Calculated properties

nitrogen-on-oxygen substitutional defect in amorphous indium-gallium-zinc oxide (In:Ga:Zn molar ratio of 1:2:1), O site, originally CN = 3 with r(O–Zn) = 1.87, 1.91 Å and r(O–In) = 1.99 Å by DFT-r2SCAN (remark: a learned potential made the glass; not checked against measurements, and a related check on crystals missed; a single hole may be bound too weakly; one site in one model; includes a lasting rearrangement of the glass) -> correlation energy U including structural relaxation 0.38 eV
InGaZnO4 in P2/m, Tc on Ga's site, Ga and Zn ordered in rows, charge +3, spin 1/2, about Cs symmetry, nucleus: Zn with 4 O at 1.91 to 2.07 Å, 3.34 Å from the atom with the most spin, mean of 2 alike by DFT-HSE06 -> ⁶⁷Zn quadrupolar coupling constant C_Q 15.3 MHz, EFG asymmetry parameter η 0.65, ∫(ρ↑ − ρ↓) dV over the atom's Voronoi cell 0.001 electrons
isolated neutral Cl–Cu atom pair, zero of energy at infinitely separated atoms, lowest electronic state obtained by scalar-relativistic LDA (remark: not checked against measurements) -> interaction energy at a separation of 1.1 Å 34.96 eV, interaction energy at a separation of 1.2 Å 20.40 eV, interaction energy at a separation of 1.3 Å 10.84 eV, interaction energy at a separation of 1.4 Å 4.606 eV, interaction energy at a separation of 1.5 Å 0.630 eV, interaction energy at a separation of 1.6 Å -1.825 eV
free-standing ZrO₂ slab (parent phase: polar orthorhombic Pca21, orientation: (110), cation layers: 8), P ∥ c, 3 H₂O(ads) per face, 37 Å² cell by r2SCAN on r2SCAN+rVV10 geometries (remark: not checked against measurements; sensitive to the arrangement of H) -> unsigned vacuum potential jump ΔV_vac between opposite faces 0.01 eV
the gas-phase ion-pair formation e⁻ + SnOBr2 → SnBr2⁺ + O⁻ + e⁻ by B2GP-PLYP-D3(BJ)//ωB97X-D3(BJ) (remark: not checked against measurements) -> reaction threshold energy from thermochemistry at 0 K 10.49 eV
MoO₂Cl₂(a) + H(a) → MoO₂Cl(a) + HCl(a) reaction on the Si-terminated (101̄1) slab of hexagonal MoSi₂ by rev-vdW-DF2 (remark: this method missed its lab check; the saddle is only one stage's, and another may be higher; DFT didn't follow the whole path) -> activation barrier with respect to the separately adsorbed reactants 1.45 eV
c-silicon, defect pair of substitutional aluminum and substitutional germanium, charge -1, atom: Si with 3 Si at 2.34 Å and 1 Al at 2.41 Å, 2.4 Å from the defect by r2SCAN ΔSCF (remark: such values missed their lab check; one k-point can split like atoms by about 0.3 eV; the frozen core may make Si's shifts 10 to 20% too large) -> Si 2p core-level shift relative to the perfect crystal -0.85 eV, initial-state term of ΔE_B(Si 2p) (defective minus perfect crystal) -0.86 eV, ΔE_B(Si 2p) due to final-state effects (vs. the pristine host) 0.01 eV
H at the Σ5 (310)[001] symmetric tilt grain boundary in fcc Rh, 1.09 solute atoms per nm² by DFT-r2SCAN (remark: this method missed its lab check) -> ΔE_seg of the lowest-energy segregation site vs. the most stable bulk Rh site (negative = favourable) -0.36 eV
amorphous mixed oxide of indium, gallium and zinc in the atomic proportions 1:1:4, 12 In atoms, non-defective cell, melt-quench realization 2 by DFT-r2SCAN (remark: not checked against measurements; a learned potential made the glass) -> std dev of initial-state ΔBE(In 1s) over atomic sites 0.21 eV, most negative initial-state In 1s XPS chemical shift from the mean binding energy -0.38 eV, highest initial-state In 1s core-level shift (CLS) with respect to the atoms' mean binding energy 0.39 eV
amorphous Si3N4 with 4.3 NH2 and 4.3 NH per nm², carrying the product of RuO4 → RuO4* (with new covalent bonds), reaction RuO2(μ-O)2* + H2 → (RuO2(μ-O)2·H2)* (with its H-H bond parted), 1.16 nm² cell by optB88-vdW//r2SCAN+rVV10 (remark: not checked against measurements; a spin crossing wasn't calculated; its edge-sharing tetrahedra may be unusually reactive; one patch of a glass that a learned potential made; the precursor's own reaction is doubtful; the slab has a lower form) -> surface reaction barrier starting from the adsorbed state 0.62 eV, apparent barrier (transition state vs. separated reactants) 0.50 eV
interstitial hydrogen near the interfaces of Si₃N₄ with the two polar faces of GaN, 0.0 Å into the amorphous Si3N4 from interface 2, the N face, (000-1), of GaN against Si3N4, bonded to 1 N at charge +1, bonded to 1 N at charge -1 by DFT-HSE06 (remark: one site in one model; one charge is only metastable; the defect moves or rebonds away from this site; the H stays a proton, with its electrons on the stack's own atoms; this method missed its lab check; includes rebonding) -> ε_vert(0→+1) − E_VBM(GaN) 1.48 eV, structural relaxation energy after vertical charging, q = 0 to q = +1 1.77 eV, configuration coordinate displacement ΔQ for the +1/0 transition 3.6 amu^½ Å
amorphous In-Ga-Zn oxide (In:Ga:Zn = 5:1:6), O atom (neighbours Zn at 1.95 Å (which has 4 O), In at 2.10 Å (4 O), In at 2.14 Å (5 O); 2.85 Å from the defect) at an O vacancy (charge +1; the missing O was bonded to 3 In and 1 Zn; nearest metals Zn at 1.8 Å, In at 2.3 Å, In at 2.5 Å, In at 2.8 Å and In at 2.9 Å) by DFT-r2SCAN (remark: not checked against measurements; a learned potential made the glass; it may ionize in a larger cell; this form is never the stable one in HSE06) -> isotropic hyperfine interaction constant of the ¹⁷O nucleus -62.1 MHz, principal ¹⁷O HFCC (smallest in magnitude) -50.9 MHz, oxygen-17 principal hyperfine parameter A of intermediate magnitude -51.2 MHz, ¹⁷O hyperfine principal value (largest in magnitude) -84.4 MHz
the reaction CH2CHCO* + O* → CHCHCO* + OH* on Ru(0001) by RPBE//rev-vdW-DF2 (remark: not checked against measurements) -> ΔE_rxn (species adsorbed separately) 0.37 eV
SiHF → SiF + H (gas phase) by B2GP-PLYP-D3(BJ)//ωB97X-D3(BJ) (remark: not checked against measurements) -> bond dissociation energy (BDE) at 0 K 3.05 eV
HfO₂(1̄11) (monoclinic, fluorinated, F coverage 18.3 nm⁻²), surface Hf atom (bonded to 4 F and 4 O; 2.3 Å below the adsorbate-free surface's top heavy atom) beside intact adsorbed EtOH, areal coverage of 0.76 per square nanometer by r2SCAN on r2SCAN+rVV10 geometries (remark: the surface is metastable, as it has a lower form; a bond of the surface opens) -> Hf Bader charge (ground state) 2.73 e, Q_Bader of Hf (final state, incl. core-hole charge) 2.92 e
NbOI₂ monolayer (NbOI₂ structure type), lowest form kept from a search in a 1×1 cell, on the polar form's lattice, space group P2/m by r2SCAN+rVV10 (remark: not checked against measurements; only roughly relaxed, and may have returned to the polar or another known form) -> ΔE relative to the polar phase 3.00 meV per 8-atom cell, magnitude of the electrostatic potential step across it 0.000 V, thickness measured from the bottom atomic plane to the top atomic plane 4.60 Å
bare molybdenum(110) versus amorphous SiO₂, OH coverage 4.1 nm⁻², initial uptake of GaCl3 with no inhibitor, 10 Pa precursor partial pressure by transition-state theory on optB88-vdW//r2SCAN+rVV10 (no better than guessing on published processes) (remark: r2SCAN+rVV10 missed its lab check on sticking probabilities; first steps on ideal surfaces, not a film's selectivity; one patch of a glass that a learned potential made; the slab has a lower form; this approach missed its lab check on selectivity; uptake on Mo(110) may be too high) -> decadic logarithm of the uptake rate ratio r(Mo(110))/r(SiO₂) at 150 °C 0.2, decadic logarithm of the uptake rate ratio r(Mo(110))/r(SiO₂) at 250 °C 0.6, decadic logarithm of the uptake rate ratio r(Mo(110))/r(SiO₂) at 350 °C 1.2
wurtzite GaN in P63mc, interstitial Li, charge +1, no free-carrier scattering, 1e20 defects/cm³ by r2SCAN + T-matrix and Boltzmann transport (remark: this method missed its lab check on dopants that give free carriers; the defect's scattering is probably a little low) -> κ_L (⊥ c, 300 K) 162 W m-1 K-1, lattice thermal conductivity along the c axis at room temperature 161 W m-1 K-1
MoBr₂(ads) on B-precovered Mo(110) with an B areal density of 23.2 × 10^14 cm⁻², 1.12 nm² surface supercell by rev-vdW-DF2 -> q_ads (Bader) 0.35 e, Δφ on adsorption -0.15 eV, maximum harmonic vibrational wavenumber of the adsorbate 336 cm⁻¹
amorphous SiO2 with 4.1 OH per nm², Mo(CO)6 adsorbed on a full inhibitor layer of acetic acid (bound by AcOH + OH* → C2H3O2* + H2O; 3.4 per nm²), less one molecule per cell,, 1.45 nm² cell by r2SCAN+rVV10 (remark: not checked against measurements; one patch of a glass that a learned potential made; the slab has a lower form) -> energy of molecular adsorption, with negative values meaning bound -0.65 eV
O vacancy with extra NH, near the a-SiO₂/a-InGaZnO₄ interface, 0.8 Å from interface 1 on the amorphous InGaZnO₄ side by TASK (remark: one site in one model; a metastable level in HSE06; includes a wider rearrangement of the stack; the same calculation in HSE06 missed its lab check) -> defect level (+2/+1) above E_V of a-InGaZnO₄ 0.67 eV
*CH₃N(C)CHCN(CH)CH₃ → *CH₃N(C)CHCN(C)CH₃ + *H over Co(0001) by rev-vdW-DF2 (remark: this method missed its lab check) -> activation barrier relative to the adsorbed reactant 0.26 eV
isolated Rh adatom on O-terminated TiN(111) (a full O monolayer in place of the next N layer) by r2SCAN+rVV10 (remark: this method missed its lab check on metal adatoms; an idealized termination) -> energy of adsorption from the free atom (negative for stable adsorption) -2.328 eV
F dopant at the O site of amorphous In-Ga-O with cation ratio In:Ga = 3:1, O site, d(O–Ga) = 1.93, 1.93 Å and d(O–In) = 2.13 Å in the pristine structure, E_F = E_CBM, chemical potentials from ½F₂ and ½O₂ by DFT-HSE06 (remark: a learned potential made the glass; not checked against measurements; one site in one model) -> ΔE_f (charge +1) -1.41 eV
gaseous Pd(EtCp)2 by PBE0-D3(BJ) (remark: a ground state's spin is unsure) -> energy of the singlet state above the triplet state -0.5 kJ mol⁻¹
tungsten in Im3̄m, cubic, shear plane (110), shear direction [11̄0], remaining stresses zero by RPBE -> true stress in shear at 1.4% strain 2.23 GPa, true stress in shear at 3.5% strain 5.45 GPa, true stress in shear at 7% strain 10.4 GPa, true stress in shear at 10.5% strain 14.7 GPa, true stress in shear at 14% strain 17.4 GPa, true stress in shear at 15.8% strain 17.9 GPa
wurtzite Al0.67Sc0.33N with La on 8.33% of the cation sites, (0001) film at +2% biaxial strain, one quasi-random Al28Sc16La4N48 cell by DFT-r2SCAN (remark: not checked against measurements) -> longitudinal bulk acoustic wave velocity along the c axis, open circuit 7.93 km s⁻¹
alpha-Al2O3 in R-3c, vacancy of Al, charge -3 by DFT-r2SCAN -> Bader charge on a single Al atom at 0.0 Å from the defect centre 2.51 e, O Bader charge (mean of 6 atoms, 1.9 Å from defect centre) -1.67 e, Bader charge on a single Al atom at 3.5 Å from the defect centre 2.51 e, O Bader charge (mean of 6 atoms, 3.7 Å from defect centre) -1.65 e, Al Bader charge (mean of 2 atoms, 4.4 Å from defect centre) 2.51 e
Al in Fm-3m, F-N pair (F off-centre on a vacant Al site and interstitial N), 108-site supercell, 2.72 Å apart, sharing no host neighbours, F beside 3 Al, N beside 3 Al by DFT-r2SCAN -> excess relaxation volume of the pair over the two separated defects combined -1.6 Å^3, maximum host-atom displacement 0.17 Å, Bader charge on F -1.04 e, minimum F-Al distance 1.93 Å, off-centre shift of fluorine relative to its lattice site 1.60 Å, Bader charge on N -2.24 e
Gd/Nb-codoped ZrO₂ in the antipolar Pbca phase, 12.5 cation% Gd and 12.5 cation% Nb, 0 GPa, Zr₂₄Gd₄Nb₄O₆₄ quasirandom supercell, single configuration by r2SCAN+rVV10 -> cell volume normalised by the number of cation sites 34.07 Å^3
anatase titanium dioxide, titanium vacancy, charge -3, spin 1/2, about C2v symmetry, nucleus: O with 3 Ti at 1.94 to 1.99 Å, 2.66 Å from the atom with the most spin, mean of 4 alike by PBEsol on HSE06 geometries (remark: this charge is never the stable one) -> ¹⁷O Fermi contact term -8.82 MHz, anisotropic part b of the ¹⁷O hyperfine interaction (A∥ = a_iso + 2b) -11.4 MHz, C_Q(¹⁷O) -1.14 MHz, ∫(ρ↑ − ρ↓) dV over the atom's Voronoi cell 0.072 electrons
(001)-(2×1) surface of Ge, clean away from the reaction site, reaction BH2* → BH* + H* (decomposition of an adsorbed fragment; the group's H moves to a surface Ge atom that is bonded to its site, and its B atom bonds to a surface Ge atom that is bonded to its site) at neighbouring atoms of two dimers in one row (Ge-BH2 and Ge-H), surface cell area 2.56 nm² by r2SCAN+rVV10 (remark: other bonds change too; the surface rearranged as it relaxed) -> ΔZPE of the activation barrier, relative to the path's initial state -0.10 eV, zero-point energy correction to the reaction energy -0.05 eV